Simulation summary

compound, symmetry, case, functional, strain energy per atom [meV/atom], average in-plane stress (tensile positive) [GPa]
Ti₄CN₃, "Pmmm, no. 47", +4.5% biaxial strain in the (001) plane, GFN1-xTB (tight binding), 48.41, 16.77